Calculated properties

HSE06 run on CdZn3S2Te2 (P3m1, #156), Te-site As (site 1 of 2), substituted fraction x = 1/8 (remark: doubtful) finished: net spin magnetic moment per cell = 0.000 μB, max. atomic spin moment m_s = 0.000 μB
r²SCAN+rVV10 run on ZrSn3S8 (P3m1, #156), S-site As (site 4 of 8), substituted fraction x = 1/24 finished: net spin magnetic moment per cell = 1 μB, max. atomic spin moment m_s = 0.324 μB
PBEsol run on MgHgO2 (R-3m, #166), Mg-site Cu, substituted fraction x = 1/13 finished: net spin magnetic moment per cell = 1 μB, max. atomic spin moment m_s = 0.624 μB
PBEsol run on Ca2Nb2O7 (Fd-3m), Ag substituting for Ca, 1 in 8 finished: net spin magnetic moment per cell = 1 μB, max. atomic spin moment m_s = 0.371 μB
LDA run on willemite-II trisilicon tetranitride, N-site C, substituted fraction x = 1/16 finished: net spin magnetic moment per cell = 1 μB, max. atomic spin moment m_s = 0.216 μB
r²SCAN+D3(BJ) run on Cd4Zn4S3Se5 (P3m1, #156), Se-site Sb (site 2 of 5), substituted fraction x = 1/15 (remark: doubtful: the moment doesn't fit the electron count, so bands are partly filled on this k-mesh) finished: net spin magnetic moment per cell = 0.750 μB, max. atomic spin moment m_s = 0.228 μB
HSE06 run on Hg4S3Se (P3m1, #156), Se-site Sb (site 2 of 2), substituted fraction x = 1/6 (remark: doubtful) finished: net spin magnetic moment per cell = 0.000 μB, max. atomic spin moment m_s = 0.000 μB
PBEsol run on alpha-Zn3P2 (P42/nmc), Co substituting for Zn (site 2 of 3), 1 in 24 (remark: doubtful: the moment doesn't fit the electron count, so bands are partly filled on this k-mesh) finished: net spin magnetic moment per cell = 1.889 μB, max. atomic spin moment m_s = 1.220 μB